Calculated properties

Zr4InAl (C2/m) by DFT (r2SCAN) => Bader volume averaged over Zr sites 20.1 Å3, Bader volume averaged over In sites 26.3 Å3, Bader volume averaged over Al sites 22.9 Å3
La6RhPd3 (P21/c) by DFT (r2SCAN) => Bader volume averaged over La sites 27.6 Å3, Bader volume averaged over Rh sites 31.5 Å3, Bader volume averaged over Pd sites 34.7 Å3
Pd3Zn2Si (Cmmm) by DFT (r2SCAN) => Bader volume averaged over Pd sites 16.4 Å3, Bader volume averaged over Zn sites 11.5 Å3, Bader volume averaged over Si sites 11.1 Å3
MnIr2Al8 (Immm) by DFT (r2SCAN) => Bader volume averaged over Mn sites 18.0 Å3, Bader volume averaged over Ir sites 37.7 Å3, Bader volume averaged over Al sites 8.7 Å3